According to r2SCAN meta-GGA, a (201)-oriented surface of cubic La1 Ni1 Si1 [P2₁3] (no spin) has a work function of 3.33 eV.
According to r2SCAN meta-GGA, rhombohedral Mn1 Ni1 O2 [R3̄m] has a calculated band gap of 1.53 eV.
According to r2SCAN meta-GGA, a (0001)-oriented surface of hexagonal Ru3 Ta1 [P6̄m2] (remark: on the second side of (0001), next to Ru) has a barrier to splitting adsorbed H2O in r2SCAN of 0.80 eV, a barrier to splitting gaseous H2O in r2SCAN of 0.29 eV, an energy of H2O's fragments side by side in r2SCAN of -1.01 eV and a transition-state energy for splitting H2O in r2SCAN of 0.29 eV.
At the DD-r2SCANH with spin-orbit coupling level, triclinic Hf1 O5 Sc2 [P1̄] shows a calculated band gap of 6.60 eV.
At the HSE06 hybrid DFT level, monoclinic Gd8 O32 Os1 Ta7 [C2] shows a calculated band gap with spin-orbit coupling of 2.59 eV.
At the HSE06 hybrid DFT level, Nd4Si4O5N6 [P213] (remark: 4f levels left out) shows a calculated least direct gap of 4.86 eV.
At the r2SCAN meta-GGA level, CsRh16Al12As4 [P4/mmm] shows a surface energy of the lowest termination of the easiest face of 0.12 J/m² and a work function of the lowest termination of the easiest face of 1.31 eV.
At the r2SCAN+rVV10 level, 2H-vanadium(IV) sulfide shows a bulk modulus of 49 GPa.
According to r2SCAN meta-GGA, orthorhombic Al2 Ca1 F1 La1 O5 [Pmma] has a net moment of 0.00 μB per atom.
According to r2SCAN meta-GGA, PbNdMgTaO6 [R3] has a density of 8.46 g/cm³.
According to r2SCAN meta-GGA, trigonal Ba2 Gd5 Sb3 Te4 [P3m1] has an energy of formation of -1.60 eV per atom.
According to r2SCAN+U, monoclinic Al1 Fe1 Li2 O4 [P2/m] has a largest atomic moment of 3.98 μB, a magnetisation of 0.00 T and a lead of parallel spins over the best other order of -11 meV per magnetic atom.